Computed values

| Crystal | Space group | System | Method | Remark | Result |
|---|---|---|---|---|---|
| amorphous InGaZnO4 (cooled at 270 K/ps) | - | Zn atom (bonded to 4 O; 3.90 Å from the defect) at an O vacancy (charge 0; the missing O was bonded to 2 In and 1 Zn; nearest metals Zn at 1.7 Å, In at 1.9 Å, In at 2.4 Å, Zn at 2.9 Å and Zn at 3.1 Å) | r2SCAN | not checked against measurements; a learned potential made the glass; with the core hole its sign may differ | initial-state Zn 1s binding-energy shift (relative to its element's mean in the defect-free film) 0.36 eV; initial-state Zn 1s binding-energy shift (relative to the same atom without the defect) 0.28 eV |
| substitutional Ti on Cu sites at the (101)[010] symmetric tilt grain boundary of θ-phase CuAl₂ | - | one solute per 0.92 nm² of boundary area | r2SCAN | not checked against measurements; a lower structure of the clean boundary exists | Rice-Wang change in the work of separation per solute atom (negative if embrittling) (solute left where the cleavage finds it) 0.03 eV; change in the work of separation per area (solute left where the cleavage finds it) 0.01 J/m²; free-surface segregation energy from a substitutional site in bulk CuAl2 (negative if bound) (solute left where the cleavage finds it) -0.40 eV |
| amorphous Ga₂O₃ (a-Ga₂O₃) | - | O atom (bonded to 3 Ga; 2.79 Å from the defect) at interstitial H (charge +1; as a hydroxyl; nearest metals Ga at 2.3 Å, Ga at 2.6 Å, Ga at 2.7 Å, Ga at 2.8 Å and Ga at 2.9 Å) | HSE06 on r²SCAN geometries | such values missed their lab check; a learned potential made the glass; includes a lasting rearrangement of the glass | quadrupole coupling C_Q of ¹⁷O 5.14 MHz |
| amorphous In-Zn-O with In:Zn = 1:2 | - | Zn atom (bonded to 3 O; to 4 O without the defect; 1.74 Å from the defect) at an O vacancy (charge 0; the missing O was bonded to 1 In and 3 Zn; nearest metals In at 1.3 Å, Zn at 1.7 Å, Zn at 2.4 Å, Zn at 2.6 Å and Zn at 3.5 Å) | LAK on r²SCAN geometries | such values missed their lab check; a learned potential made the glass | quadrupole coupling C_Q of ⁶⁷Zn -18.7 MHz |
| reaction CHCCHC* + O* → CCHCC* + OH* on the Ir(211) surface | - | - | harmonic transition-state theory on rev-vdW-DF2 | this method missed its lab check on barriers | log10 of the forward rate constant in s⁻¹ (200 °C, per site at unit coverages) -3.6; log10 of the forward rate constant in s⁻¹ (300 °C, per site at unit coverages) -0.7; log10 of the forward rate constant in s⁻¹ (400 °C, per site at unit coverages) 1.4; log10 of the backward rate constant in s⁻¹ (300 °C, per site at unit coverages) 2.6 |
| gas-phase reaction MoOCl4 + cyclo[CH2SiH2CH2SiH2] → MoO(CH2SiH2CH2SiH2Cl)Cl3 | - | second reactant: a molecular model of a carbosilane ring of two Si; surface modeled: a low-k organosilicate | transition-state theory with Eckart tunneling on PBE0-D3(BJ)//ωB97X-D3(BJ) (ωB97X-V for some structures) | not checked against measurements | log10 of the rate constant in cm³ molecule⁻¹ s⁻¹ (100 °C, high-pressure limit) -29.8; log10 of the rate constant in cm³ molecule⁻¹ s⁻¹ (200 °C, high-pressure limit) -26.6; log10 of the rate constant in cm³ molecule⁻¹ s⁻¹ (300 °C, high-pressure limit) -24.6; log10 of the rate constant in cm³ molecule⁻¹ s⁻¹ (400 °C, high-pressure limit) -23.1 |
| pristine Co(0001) | - | tricarbonyl(trimethylenemethane)ruthenium adsorbed on a full inhibitor layer of butanethiol (bound by BuSH → C4H9S* + ½ H2; 6.1 per nm²), 1.47 nm² slab cell, gas phase at 10 Pa | transition-state theory on rev-vdW-DF2//r²SCAN+rVV10 | not checked against measurements; with estimated vibrations | log10 of the equilibrium fractional coverage by the intact molecule, ignoring reactions (250 °C) -12.3 |
| otherwise hydrogen-covered silicon (001)-(2×1) surface | - | reaction H2O(g) → OH* + H* (dissociative adsorption; OH goes to the Si atom and H to the Ge atom) at the two atoms of one dimer (bare Si and bare Ge), in-plane supercell area 2.36 nm² | HSE06-D3(BJ)//r²SCAN+rVV10 | not checked against measurements | adsorption energy before reaction (negative if bound) -0.75 eV; reaction energy (from the separated reactants to the product) -2.29 eV |
| monoclinic hafnium oxide | P2₁/c | Liᵢ, lowest-energy state along the hop path | r2SCAN | not checked against measurements | lowest principal value of the elastic dipole (positive if it expands the crystal) (charge +1, Fermi level at the valence band top) -2.5 eV; middle principal value of the elastic dipole (positive if it expands the crystal) (charge +1, Fermi level at the valence band top) 2.6 eV; highest principal value of the elastic dipole (positive if it expands the crystal) (charge +1, Fermi level at the valence band top) 8.0 eV |
| Ge (Fd-3m) doped with 0.463 at.% substitutional P (2.0×10²⁰ cm⁻³) | - | periodic charge-neutral doping, pristine r2SCAN lattice constants, SOC not included, using the L-valley conduction band edge | LAK on r²SCAN geometries | not checked against measurements; the sampled k-points may miss some valleys | Fermi level above the conduction band edge (undoped host with as many electrons in jellium) 0.194 eV |
| amorphous Ta₂O₅ with 4.7 OH per 100 Å² of surface | - | reaction C4H12NOSi* + H* → C4H13NOSi at a full inhibitor layer of bis(dimethylamino)dimethylsilane (bound by SiMe2(NMe2)2 + H* → SiC4H12N* + C2H7N; 3.1 per nm²), in-plane cell area 1.27 nm² | transition-state theory on optB88-vdW//r²SCAN+rVV10 | r2SCAN+rVV10 missed its lab check on layers' densities and losses; one patch of a glass that a learned potential made; the loss may only thin the layer; the slab has a lower form | log10 of the net rate per site in s⁻¹, ignoring competing reactions (150 °C) -5.0; log10 of the net rate per site in s⁻¹, ignoring competing reactions (250 °C) -0.1; log10 of the net rate per site in s⁻¹, ignoring competing reactions (350 °C) 3.2; log10 of the net rate per site in s⁻¹, ignoring competing reactions (450 °C) 5.5 |
| disilicon dinitride oxide | Cmc2₁ | Zn_Si, charge 0, spin 1, about C1 symmetry, nucleus: Si with 1 O at 1.62 Å and 3 N at 1.71 to 1.74 Å, 1.74 Å from the atom with the most spin, mean of 2 alike | DD-PBE0 on HSE06 geometries | - | net spin on the atom (in its Voronoi cell) 0.001 electrons |
| reaction OH* → H* + O* on Si-terminated ZrSi2(021) (axes c < a < b) | - | - | harmonic transition-state theory on r²SCAN+rVV10//rev-vdW-DF2 | the same calculation in rev-vdW-DF2 missed its lab check on barriers | log10 of the forward rate constant in s⁻¹ (200 °C) 1.5; log10 of the forward rate constant in s⁻¹ (300 °C) 3.5; log10 of the forward rate constant in s⁻¹ (400 °C) 4.9; log10 of the backward rate constant in s⁻¹ (300 °C, per site at unit coverages) -1.9 |
| niobium disilicide | P6₂22 | B substituting for Nb in an off-center position | r2SCAN | - | relaxation volume (243-site supercell) -3.4 Å³; distance from the defect atom to the nearest Si atom 1.98 Å; displacement of the B defect atom from the center of its site 1.22 Å; Bader charge of the B defect atom -1.06 e |
| wurtzite GaN | P63mc | As on N's site, charge +1, spin 1/2, about C1 symmetry, nucleus: N with 4 Ga at 1.91 to 1.97 Å, 3.23 Å from the atom with the most spin | HSE06 | - | principal ¹⁴N hyperfine value (smallest in size) 3.01 MHz; principal ¹⁴N hyperfine value (middle in size) 3.06 MHz; principal ¹⁴N hyperfine value (largest in size) 19.1 MHz; core-polarization part of the isotropic ¹⁴N hyperfine coupling -5.44 MHz |
| SiO2 on Si(001) | - | O atom (bonded to 2 Si at 1.57 to 1.80 Å with an angle of 144°; 3.6 Å from the defect's centre; 3.1 Å into the amorphous SiO2 from the interface) at an O dangling bond (backed by one Si) (charge -1; 4.0 Å into the amorphous SiO2 from the interface) in a stack | HSE06 | one small model of the interface | intrinsic-atomic-orbital (IAO) charge of O (ground state) -0.94 e |
| gaseous SnMe2(CF3) | - | name: dimethyl(trifluoromethyl)tin | ωB97X-D3(BJ) | - | shortest Sn-C distance (center to ligand) 2.142 Å; longest Sn-C distance (center to ligand) 2.220 Å; smallest C-Sn-C angle 103 degrees; largest C-Sn-C angle 111 degrees |
| β-Si₃N₄(0001) with 6.0 NH₂/nm² and 6.0 NH/nm² | - | band of the N-H stretch of weakly hydrogen-bonded NH bonded to two Si (one mode per cell) at the reacting site after the step N-H* + MoF6 → N-MoF5* + HF, 1.5 nm² per periodic cell | PBEsol | not checked against measurements; the product may have lower forms; rough, from few k-points | infrared intensity (per cell, summed over both in-plane directions) 56 km/mol |
| ZrO₂ with the monoclinic P21/c structure, Sr acceptors on 3.12% of the cation sublattice, O-site vacancies (1.56%) providing charge compensation | - | epitaxially strained to the (001) plane of the polar phase at -1% biaxial strain, in its own lowest-energy orientation, single Zr₃₁SrO₆₃ SQS | r²SCAN+rVV10 | not checked against measurements | mean static permittivity (at fixed strain) 19.3; static permittivity normal to the film (at fixed strain, with its long axis along the film's normal and its twofold axis in the film's plane) 16.5; mean optical permittivity 4.86; lowest principal static permittivity (at fixed strain) 16.2; middle principal static permittivity (at fixed strain) 20.5; highest principal static permittivity (at fixed strain) 21.3 |
| Ca-substituted perovskite SrTiO₃ (4 Ca on Sr sites per 8 formula units) | - | one quasi-random cell, (001) film at -3% biaxial strain, space group P42mc, pseudocubic axes a ≤ b | LDA | not checked against measurements; the perovskite cell's tilts and polarity may come from its cation order; for one orientation of the dopants | mean bond angle at the anions that join octahedra 158.1 degrees |
| pristine Ru(0001) | - | reaction Hf(NMe2)4 → C8H23HfN4* + H* (by C-H scission; Hf(NMe2)4 = tetrakis(dimethylamido)hafnium) at a full inhibitor layer of butanal (bound by butanal → C4H7O* + ½ H2; 3.8 per nm²), less one molecule per cell,, 1.57 nm² slab cell, gas phase at 10 Pa | transition-state theory on rev-vdW-DF2//r²SCAN+rVV10 | not checked against measurements; assumes that the H is carried off; with estimated vibrations | log10 of the net rate per site in s⁻¹, ignoring competing reactions (150 °C) -3.5; log10 of the net rate per site in s⁻¹, ignoring competing reactions (250 °C) -4.1; log10 of the net rate per site in s⁻¹, ignoring competing reactions (350 °C) -4.5 |
| substitutional Nb at the Si site 0.6 Å below the Co/Si-terminated CoSi(100) surface | - | - | BEEF-vdW on rescaled rev-vdW-DF2 geometries | the same calculation in rev-vdW-DF2 missed its lab check on pure metals; the clean slab may be magnetic | substitution energy (Nb taken from solid Nb, Si returned to solid Si) 0.88 eV |
| MoO(PhEt) adsorbed on Mo(321) | - | PhEt: ethylbenzene | rev-vdW-DF2 | - | shortest bond from adsorbate Mo to surface Mo 2.41 Å; shortest bond from adsorbate C to surface Mo 2.20 Å; shortest bond from adsorbate O to surface Mo 2.03 Å; longest C-C bond length within the adsorbate 1.53 Å; Mo-C bond length within the adsorbate 2.62 Å; Mo-O bond length within the adsorbate 2.08 Å |
| amorphous In-Ga-Zn oxide (In:Ga:Zn = 4:2:3) | - | Ga atom (neighbours O at 1.82, 1.83, 1.91 and 1.99 Å; nearest metal Zn at 2.89 Å; 2.32 Å from the defect) at an O vacancy (charge +2; the missing O was bonded to 2 In, 1 Ga and 1 Zn; nearest metals In at 2.0 Å, Zn at 2.3 Å, Ga at 2.3 Å, In at 2.7 Å and In at 3.4 Å) | r2SCAN | not checked against measurements; a learned potential made the glass; the structure isn't a minimum in HSE06; without the cell's charged background, about 0.2 eV higher per unit of positive charge; with the core hole its sign may differ | initial-state Ga 1s binding-energy shift (relative to its element's mean in the defect-free film) 0.58 eV; initial-state Ga 1s binding-energy shift (relative to the same atom without the defect) 0.59 eV |
| splitting of a free WCl(NH₂) molecule into neutral W(NH₂) and Cl fragments | - | - | B2GP-PLYP-D3(BJ)//ωB97X-D3(BJ) | not checked against measurements; a ground state's spin is unsure | bond dissociation energy at 0 K 4.62 eV |
| bare, unpassivated (110) RuAl | - | Cl atom (in Cl2Si; bonded to Si; one of 2 alike) of reacted SiHCl3 (split into Cl2Si (on Ru), H (on Ru) and Cl (on Al and Ru)), coverage 1.00 × 10¹⁴ cm⁻² | r²SCAN ΔSCF on r²SCAN+rVV10 geometries | its lab check passed, but had no case like this; other products may be lower | core-level Cl 2p3/2 binding energy (from the Fermi level, calibrated to one measured line) 198.57 eV |
| Co₅B₁₆ | Pmma | - | r²SCAN+rVV10//rev-vdW-DF2 | not checked against measurements | harmonic free energy of formation at 200 °C -0.131 eV/atom; harmonic free energy of formation at 300 °C -0.132 eV/atom; harmonic free energy of formation at 400 °C -0.133 eV/atom |
| fluorinated anatase TiO₂(101) with an F coverage of 10.3 nm⁻² | - | reaction Ti* + F* + Al(CH3)3(g) → Ti(CH3)* + AlF(CH3)2(g) at a top Ti atom (originally bonded to 4 O and 2 F), 1.16 nm² slab cell | HSE06-D3(BJ)//r²SCAN+rVV10 | not checked against measurements; a state may be metastable | reaction energy of the ligand's uptake -0.28 eV |
| ionizing electron–Ni(CO)₂(N₂) collision producing Ni(CO)₂ + N₂⁺ + 2e in the gas phase | - | - | r²SCAN-D4//ωB97X-D3(BJ) | not checked against measurements | thermochemical threshold energy at 0 K 16.44 eV |
| amorphous SiO2 with 4.1 OH per nm² | - | band of the O-H stretch of hydrogen-bonded OH bonded to Si (the 3rd highest in wavenumber of 3 such; one mode per cell) at the reacting site after the step O-H* + SiMe2(NMe2)2 → O-SiMe(NMe2)2* + CH4, 1.5 nm² cell | r²SCAN+rVV10 | one small patch, and a learned potential made the glass; the product may have lower forms | mean length of the stretching bonds 1.009 Å; Cartesian force constant between the bond's two atoms (along the bond) 29.7 eV/Å²; hydrogen-bond length from H to N 1.74 Å |
| isolated Cr⁰–Re⁰ atom pair | - | energetically lowest electronic state obtained | scalar-relativistic r²SCAN | - | highest occupied orbital energy (1.3 Å apart) -3.44 eV; highest occupied orbital energy (1.4 Å apart) -3.53 eV; highest occupied orbital energy (1.5 Å apart) -3.61 eV; highest occupied orbital energy (1.6 Å apart) -2.52 eV; highest occupied orbital energy (1.8 Å apart) -3.75 eV; highest occupied orbital energy (2 Å apart) -3.79 eV |
| Co2Si-type dinickel germanide | - | r²SCAN geometry, b < a < c setting | PBEsol | - | ballistic conductance per area (across the (001) plane) 0.568 ×10¹⁵ S/m²; ballistic conductance per area (across the (100) plane) 0.645 ×10¹⁵ S/m²; ballistic conductance per area (across the (010) plane) 0.615 ×10¹⁵ S/m²; ballistic conductance per area (across the (110) plane) 0.642 ×10¹⁵ S/m²; ballistic conductance per area (across the (101) plane) 0.632 ×10¹⁵ S/m²; ballistic conductance per area (across the (011) plane) 0.610 ×10¹⁵ S/m² |